Computed values

RPBE on r2SCAN geometries run on Ni2Si (Pnma), Ag on Ni's site, the lowest of the inequivalent sites (remark: not checked against measurements) finished: solution energy (against bulk Ag and bulk Ni) = 1.89 eV
HSE06 on r2SCAN geometries run on amorphous gallium zinc oxide with an atomic Ga:Zn ratio of 1:2, O atom (bonded to 1 Ga and 3 Zn at 1.87 to 2.18 Å) (the lower in coupling of 2 such), defect-free quenched configuration #4 (remark: such values missed their lab check; a learned potential made the glass) finished: quadrupole coupling C_Q of ¹⁷O = -2.57 MHz
ωB97M-V//ωB97X-D3(BJ) run on gas-phase dissociation Hf(OMe)4(py)⁻ → Hf(OMe)3(py)⁻ (rearranged) + OCH3, py: pyridine (remark: not checked against measurements) finished: dissociation energy at 0 K = 3.95 eV
DD-r2SCAN run on diamond cubic Si (Fd-3m), Ge on Si's site next to N on Si's site, net spin 1 μB at charge 0 and 0 μB at charge -1 (remark: such values missed their lab check) finished: relaxation energy (charge 0, from the geometry of charge -1) = 0.30 eV, Huang Rhys factor (charge 0, from the geometry of charge -1) = 17, effective phonon energy (charge 0, along the 0/-1 configuration coordinate) = 18 meV, relaxation energy (charge -1, from the geometry of charge 0) = 0.21 eV, Huang Rhys factor (charge -1, from the geometry of charge 0) = 13, effective phonon energy (charge -1, along the 0/-1 configuration coordinate) = 17 meV
r²SCAN run on amorphous In-Ga-Zn-O (In:Ga:Zn = 3:1:2), hydroxyl's H at interstitial H (charge +1) (remark: such values missed their lab check, which had only other elements; a learned potential made the glass; some sites aren't minima in HSE06; some sites include a lasting rearrangement of the glass) finished: size of the quadrupole coupling C_Q of ²H (mean over the 6 sites where its O is bonded to 3 In) = 0.250 MHz
transition-state theory on HSE06-D3(BJ)//r2SCAN+rVV10 run on α-cristobalite SiO2(101) with 4.9 F per nm², ligand transfer F* + Htfac → tfac* + HF (tfac = trifluoroacetylacetonate), which hands tfac to a top Si atom (originally bonded to 3 O and 1 F), 1.63 nm² cell (remark: r2SCAN+rVV10 missed its lab check on barriers; the products lie above the transition state) finished: log10 of the rate of crossing the barrier in s⁻¹ (from the gas at 1 Torr, per free site, 150 °C) = -10.7, log10 of the rate of crossing the barrier in s⁻¹ (from the gas at 1 Torr, per free site, 250 °C) = -8.8, log10 of the rate of crossing the barrier in s⁻¹ (from the gas at 1 Torr, per free site, 350 °C) = -7.4, log10 of the rate constant of crossing the barrier in s⁻¹ (from the adsorbed state, 150 °C) = -3.4, log10 of the rate constant of crossing the barrier in s⁻¹ (from the adsorbed state, 250 °C) = -0.6, log10 of the rate constant of crossing the barrier in s⁻¹ (from the adsorbed state, 350 °C) = 1.4
LAK on r2SCAN geometries run on AlSb (space group F-43m) doped with 2.7×10²⁰ cm⁻³ Se occupying 1.56% of the Sb sublattice, non-SOC calculation, ordered array of charge-neutral dopants, undoped r2SCAN+rVV10 cell parameters (remark: not checked against measurements; its carriers are neither clearly free nor bound; the conduction band edge is ill-defined) finished: shift on doping of the lowest level into which the conduction band edge splits = -0.094 eV, spectral weight of the lowest level into which the conduction band edge splits = 47 %, shift on doping of the second-lowest level into which the conduction band edge splits = 0.058 eV, spectral weight of the second-lowest level into which the conduction band edge splits = 51 %
r2SCAN+rVV10 run on (110) surface of CuCl, reaction Cu(NH3)* + Cl* → Cu vacancy + CuCl(NH3)(g) at a top Cu atom (originally bonded to 3 Cl), 1.60 nm² surface cell (remark: not checked against measurements; the whole slab distorted, so it may not be the real surface) finished: desorption energy of the etch product = 1.93 eV
LAK on r2SCAN geometries run on wurtzite CdSe (P6₃mc) with an Al-for-Cd substitution of 6.25%, 1.1×10²¹ per cm³, non-SOC calculation, ordered array of charge-neutral dopants, undoped r2SCAN+rVV10 cell parameters (remark: not checked against measurements) finished: shift on doping of the lowest level into which the valence band edge splits = -0.528 eV, spectral weight of the lowest level into which the valence band edge splits = 7 %, shift on doping of the second-lowest level into which the valence band edge splits = -0.061 eV, spectral weight of the second-lowest level into which the valence band edge splits = 83 %
HSE06 on r2SCAN geometries run on amorphous In-Ga oxide (In:Ga = 2:1), O atom (bonded to 4 In at 2.16 to 2.21 Å), defect-free, quenched sample 8 (remark: such values missed their lab check; a learned potential made the glass) finished: quadrupole coupling C_Q of ¹⁷O = -2.05 MHz
r2SCAN ΔSCF on r2SCAN+rVV10 geometries run on β-Si3N4(0001) termination carrying 6.0 NH2 + 6.0 NH per nm², O atom (in a molecule with no bond to the surface; bonded to C; accepting an H bond from N) of intact adsorbed tBuCOOH, adsorption density 0.67 nm⁻² (remark: not checked against measurements) finished: core-level O 1s binding-energy shift (relative to O bonded to C in gaseous tBuCOOH) = -2.20 eV, initial-state part of the O 1s shift (relative to O bonded to C in gaseous tBuCOOH) = -1.04 eV, final-state (screening) part of the O 1s shift (relative to O bonded to C in gaseous tBuCOOH) = -1.16 eV
HSE06 on r2SCAN geometries run on amorphous gallium zinc oxide with an atomic Ga:Zn ratio of 2:1, O atom (neighbours Ga at 1.80 Å (which has 4 O), Ga at 1.83 Å (4 O), Zn at 2.22 Å (5 O); 3.14 Å from the defect) at an O vacancy holding one H (charge +1; as H on metal; the missing O was bonded to 3 Ga; nearest metals Ga at 1.8 Å, Ga at 1.9 Å, Ga at 2.8 Å, Ga at 3.5 Å and Ga at 3.7 Å) (remark: such values missed their lab check; a learned potential made the glass; includes a lasting rearrangement of the glass; the sign means little, as η is near 1) finished: quadrupole coupling C_Q of ¹⁷O = -5.50 MHz, field-gradient asymmetry η = 0.90